First-principles data

r2SCAN+U ΔSCF, scaled to measurement run on CaSiTeO6 [P312] finished: estimated E_abs (Ce³⁺, lowest 4f→5d) = 3.67 eV
r2SCAN+rVV10 run on MgZn4Te5 (11-21) [P3m1] finished: surface energy σ = 0.45 J/m^2
r²SCAN run on Y8Zr24BN32 [R3m], no spin finished: cell volume per atom = 12.6 Å3/atom
r2SCAN+rVV10 run on SrSnO2 [Pmmn] finished: theoretical density = 4.82 g/cc, formation energy ΔEcp relative to the most competing phases = 187 meV atom⁻¹, atomization energy per atom = 4.97 eV/atom
r²SCAN run on Ca3Bi2O (121) [Pbam] finished: surface energy σ = 0.57 J/m^2
r²SCAN run on YInN2 [Pmma] finished: ΔEf = -0.92 eV/atom
r²SCAN run on orthorhombic barium silicide finished: modulus of rigidity (G) = 21 GPa, Young's modulus = 51 GPa
the study of adsorption in HSE06+D4 (starting from r2SCAN's structures) run on La2AgAl3 (02-21) [R-3m] finished: adsorption energy ΔE_Cl calculated with HSE06+D4 = -2.71 eV, OH adsorption energy (HSE06+D4) = -2.00 eV, ΔΔE_ads(Cl − OH) with the D4-corrected HSE06 hybrid functional = -0.714 eV